Formula & Case & Functional & Remark & Result \\
\hline
bare TiN(100) slab & reaction [C2H3O2]* + Ru(cymene)(chd) → [C2H3O2]Ru(cymene)* + chd (Ru(cymene)(chd) = (1,3-cyclohexadiene)(p-cymene)ruthenium) at a full inhibitor layer of acetic acid (bound by AcOH → C2H3O2* + ½ H2; 5.6 per nm²), cell footprint 1.78 nm², gas pressure set to 10 Pa & transition-state theory on optB88-vdW//r2SCAN+rVV10 & not checked against measurements; from a constrained structure, not a true saddle; its electronic state is in doubt; with estimated vibrations & E$_a$(from adsorbed state, 250 °C) in the Arrhenius rate law 4.96 eV; log10 of the first-order rate constant for reaction of the adsorbed species, in s⁻¹, at 250 °C -35.2; log10 of the fraction of impinging molecules that react at 250 °C -47.2 \\
amorphous SiO2 with 4.1 OH per nm² & reaction O-H* + ZrCp(NMe2)3 → O-Zr(C5H5)(NMe2)2* + HNMe2 (ZrCp(NMe2)3 = (cyclopentadienyl)tris(dimethylamido)zirconium) at a full inhibitor layer of (dimethylamino)trimethylsilane (bound by SiMe3(NMe2) + H* → SiC3H9* + C2H7N; 2.8 per nm²), less one molecule per cell,, 1.45 nm² cell, gas at 10 Pa & transition-state theory on ωB97M-V//r2SCAN+rVV10 & not checked against measurements; an unconfirmed saddle; one patch of a glass that a learned potential made; the slab has a lower form; with estimated vibrations & E$_a$(from adsorbed state, 250 °C) in the Arrhenius rate law 0.09 eV; log10 of the first-order rate constant for reaction of the adsorbed species, in s⁻¹, at 250 °C 10.8; log10 k$_r$ (reverse reaction, k$_r$ in s⁻¹) at 250 °C 8.2; log10 of the fraction of impinging molecules that react at 250 °C -1.3 \\
unpassivated a-HfO$_2$ slab without adsorbates & reaction Mo(CO)6 → Mo(CO)5* + CO, cell footprint 1.19 nm², gas pressure set to 10 Pa & transition-state theory on ωB97M-V//r2SCAN+rVV10 & r2SCAN+rVV10 missed its lab check on sticking probabilities; one patch of a glass that a learned potential made & E$_a$(from adsorbed state, 250 °C) in the Arrhenius rate law 0.99 eV; log10 of the first-order rate constant for reaction of the adsorbed species, in s⁻¹, at 250 °C 3.1; log10 k$_r$ (reverse reaction, k$_r$ in s⁻¹) at 250 °C 4.1; log10 of the fraction of impinging molecules that react at 250 °C -3.9 \\
bare Cu(111) & reaction [C6H6N]* + AlCl3 → Cl* + [C6H6N]AlCl2 at a full inhibitor layer of aniline (bound by aniline → C6H6N* + ½ H2; 5.4 per nm²), less one molecule per cell,, 1.48 nm² cell, gas at 10 Pa & transition-state theory on optB88-vdW//r2SCAN+rVV10 & not checked against measurements; a lower path may exist; with estimated vibrations & E$_a$(from adsorbed state, 250 °C) in the Arrhenius rate law 1.20 eV; log10 of the first-order rate constant for reaction of the adsorbed species, in s⁻¹, at 250 °C 1.5; log10 of the fraction of impinging molecules that react at 250 °C -5.6 \\